Ni5Co (P4/mmm), (110) slab, d_slab = 6.9 Å
functional: PBEsol
N(E) within ~0.2 eV of E_F: 1.511 states/eV per atom
spin polarisation in the vicinity of the Fermi level: -79.83 %
maximum local spin moment: 1.898 μB

InCu3 (I4/mmm), (100) slab, d_slab = 3.8 Å
functional: HSE06
N(E) within ~0.2 eV of E_F: 0.353 states/eV per atom

TiNb2Mo (Fm-3m), (110) surface, 6.8 Å film
functional: PBEsol
N(E) within ~0.2 eV of E_F: 1.446 states/eV per atom

Mg6In2N (Fm-3m), (111) surface, 20.4 Å film
functional: optB86b-vdW
N(E) within ~0.2 eV of E_F: 0.416 states/eV per atom

Al2Ag5 (R-3m), (10-11) slab, d_slab = 12.5 Å
functional: r²SCAN
N(E) within ~0.2 eV of E_F: 0.298 states/eV per atom

Mo2CoNiSi2 (R3m), (11-20) surface, 5.8 Å film
functional: r²SCAN
N(E) within ~0.2 eV of E_F: 0.847 states/eV per atom

InAu5Ca4 (P4/mmm)
functional: MS0
N(E) within ~0.2 eV of E_F: 0.524 states/eV per atom

Sc2MgGe2 (P4/mbm)
functional: PBEsol
N(E) within ~0.2 eV of E_F: 0.344 states/eV per atom
G_H: 65.90 GPa
Young's modulus E in the Hill approximation: 157.4 GPa
C11: 157.2 GPa
C12: 49.46 GPa
C13: 54.71 GPa